{"formula": "tetragonal CaAu2Si2(100) surface", "sg": "I4/mmm", "case": "12.9 Å thick film", "xc": "vdW-DF3-opt2", "WF [eV]": 4.51}
{"formula": "trigonal Mo3VSeTe7", "sg": "P3m1", "xc": "r²SCAN+rVV10", "maximum atom-resolved spin moment [μ_B]": 1.175}
{"formula": "cubic Nb6FeRu", "sg": "Pm-3", "xc": "DFT-PBEsol", "electronic density of states near the Fermi level (within about 0.4 eV) [states/eV per atom]": 0.848}
{"formula": "orthorhombic SrCaCuGe2Si", "sg": "Fmmm", "case": "neutral vacancy on the strontium sublattice, 24-atom simulation cell, with respect to the elemental phases", "xc": "DFT-PBEsol", "energy of formation [eV]": 3.44}
{"formula": "NbGeAs", "sg": "P4/nmm", "case": "(100) surface, 5.3 Å film", "xc": "r²SCAN+D3(BJ)", "electronic density of states near the Fermi level (within about 0.2 eV) [states/eV per atom]": 0.833}
{"formula": "Cs2TlMnCl6", "sg": "Fm-3m", "case": "neutral Mn vacancy, 40-atom cell", "xc": "DFT-HSE06", "electronic density of states near the Fermi level (within about 0.4 eV) [states/eV per atom]": 0.002, "net spin magnetisation per cell [μ_B]": 15, "maximum atom-resolved spin moment [μ_B]": 4.497}
{"formula": "hexagonal CrIr(11-20) surface", "sg": "P-6m2", "case": "12.0 Å thick film", "xc": "DFT-HSE06", "electronic density of states near the Fermi level (within about 0.2 eV) [states/eV per atom]": 0.703}
{"formula": "trigonal InAl3P2Sb2(11-20) surface", "sg": "P3m1", "case": "4.2 Å thick film", "xc": "DFT (LDA)", "EA [eV]": 3.90}
{"formula": "monoclinic AgCuSnTe3", "sg": "P21/m", "case": "neutral tellurium-on-tin antisite defect, 24-atom simulation cell", "xc": "r²SCAN+rVV10", "electronic density of states near the Fermi level (within about 0.4 eV) [states/eV per atom]": 0.474}
{"formula": "rhombohedral CaCu3(11-20) surface", "sg": "R-3m", "case": "6.2 Å thick film", "xc": "MVS", "calculated band gap [eV]": 0.00}
{"formula": "tetragonal HfPd9Sn2", "sg": "P4/mmm", "case": "neutral vacancy on the palladium sublattice (site 1 of 4), 24-atom simulation cell", "xc": "MS1", "electronic density of states near the Fermi level (within about 0.4 eV) [states/eV per atom]": 0.276}
{"formula": "monoclinic La3Co2Ga3(010) surface", "sg": "C2/m", "case": "10.9 Å thick film", "xc": "rMS-RPBEl", "electronic density of states near the Fermi level (within about 0.2 eV) [states/eV per atom]": 0.744}
{"formula": "orthorhombic CsBi2F7(100) surface", "sg": "Cmmm", "case": "10.9 Å thick film", "xc": "DFT-HSE06", "ionisation energy [eV]": 7.28}
{"formula": "tetragonal Nb5Ga3(101) surface", "sg": "I4/mcm", "case": "4.5 Å thick film", "xc": "BEEF-vdW", "WF [eV]": 4.27}
{"formula": "wurtzite ZnSe", "sg": "P63mc", "case": "Re substituting for Zn, 1 in 24", "xc": "mBEEF", "remark": "doubtful: it includes the strain energy of another functional's geometry", "energy of substitution [eV]": 5.57}
{"formula": "monoclinic TaNbVO6", "sg": "Cm", "xc": "DFT-PBEsol", "net magnetic moment μ [μB per atom]": 0.33}